First-principles data

1. tetragonal thallium indium diselenide in I4/mcm: HSE06 enthalpy of formation -0.62 eV atom⁻¹